Computed values

compound; symmetry; case; method; remark; result
FeCoNi4; Pmm2; -; r2SCAN+rVV10; doubtful: it includes the strain energy of another functional's geometry; formation energy -0.05 eV/atom
Cs2ReFBr5; I4mm; neutral point defect V_Br (site 1 of 2), 36-atom supercell; r²SCAN; not the ground state; "mean outward shift of the defect site's first shell of neighbours 0.029 Å; largest shift of a host atom 0.176 Å"
Au3Ag7; C2/m; -; OFR2; doubtful: it includes the strain energy of another functional's geometry; formation energy -0.05 eV/atom
IrIn2; Fm-3m; -; MS-PBEl; -; density of states within about 0.4 eV of the Fermi level 0.473 states/eV per atom
PdAu6Cu; P4/mmm; neutral point defect Cu_i, supercell size: 32 atoms, reference: pure elements; HSE06; doubtful: it includes the strain energy of another functional's geometry; formation energy 2.33 eV
CaIr2In2; Fmmm; -; PBEsol; -; "lattice constant a 6.191 Å; lattice constant b 6.209 Å; lattice constant c 11.05 Å; density 10.23 g/cm³; mean distance to the nearest neighbour 2.701 Å; mean distance from Ca to its 16 nearest neighbours 3.425 Å"
In3Se2; Fdd2; -; PBEsol; -; lowest optical phonon at the zone centre (negative if imaginary) 43.21 cm⁻¹
V7Sn(100) surface; I4/mmm; 8.5 Å thick layer; HSE06; -; work function 4.54 eV
ordered TaSe0.25S1.75; Pm; -; PET-MAD-S 1.6 (machine-learned potential); doubtful: it includes the strain energy of another functional's geometry; formation energy -1.18 eV/atom
Zn7S5SeTe; R3m; neutral point defect V_S (site 5 of 5), supercell size: 42 atoms, reference: pure elements; PBEsol; -; formation energy 3.70 eV
Pd13Si2; P-1; -; HSE06; -; density of states within about 0.4 eV of the Fermi level 0.454 states/eV per atom
Mg6ZnInGa; P-62c; -; SevenNet-0 (machine-learned potential); -; "shear modulus (Hill average) 9.09 GPa; Young's modulus (Hill average) 25.34 GPa; highest zone-centre vibration of the computed cell 209.9 cm⁻¹; energy of mixing from Mg6ZnGa2 and Mg6ZnIn2 in the P-62m structure 4.609 meV/atom; Poisson's ratio (Hill average) 0.394; longitudinal speed of sound in a polycrystal 3.875 km/s"
Y3PtAuAgIn3; P3; neutral point defect In_i, supercell size: 27 atoms, reference: pure elements; r2SCAN+SOC; doubtful: it includes the strain energy of another functional's geometry; formation energy 2.42 eV
Sr4PSbCl2; P2/m; -; HSE06; -; bulk modulus 27 GPa
MoAl12; Im-3; Nb substituting for Al, 1 in 48; r2SCAN+SOC; -; density of states within about 0.4 eV of the Fermi level 0.341 states/eV per atom
TaMoSi(010) surface; Ima2; 12.0 Å thick layer; r2SCAN+SOC; -; density of states within about 0.2 eV of the Fermi level 0.723 states/eV per atom
ordered In0.875Al0.125P; Fmm2; neutral point defect P_In (site 1 of 3), supercell size: 32 atoms, reference: pure elements; PBEsol; -; formation energy 2.16 eV
C15 NbCr2; Fd-3m; point defect Ga_Cr, substitution level 1/16; PBEsol; -; substitution energy -0.71 eV
Mn2CoSn; F-43m; point defect Ti_Mn (next to 4 Mn and 4 Sn), substitution level 1/16; r²SCAN; doubtful: the run may have ended in a false, metastable or unconverged electronic or spin state; substitution energy -0.02 eV
Ru2RhCo5; P3m1; point defect Ni_Co (next to 12 Co), doped with 5% nickel; r²SCAN; -; "density of states within about 0.4 eV of the Fermi level 0.955 states/eV per atom; spin polarisation near the Fermi level -21.35 %; net spin moment of the cell 36.25 μB; largest spin moment on one atom 1.985 μB"
B20 RuGe; -; point defect Cu_Ru, substitution level 1/16; r²SCAN; -; substitution energy 0.78 eV
Cr2Te2BrI; Pmm2; -; r2SCAN+D3(BJ); -; calculated band gap 0.00 eV
CsCl-type ruthenium monosilicide; -; -; optB88-vdW; -; density of states within about 0.4 eV of the Fermi level 0.161 states/eV per atom
L12 ZrPt3; Pm-3m; -; optB86b-vdW; -; "density of states within about 0.2 eV of the Fermi level 0.181 states/eV per atom; mean Fermi velocity 3.599 10⁵ m/s"